First-principles data

Compound & Symmetry & Functional & Calculated electronic band gap [eV] \\
\hline
monoclinic Na3Ba2US6 & C2/m & HSE & 2.77 \\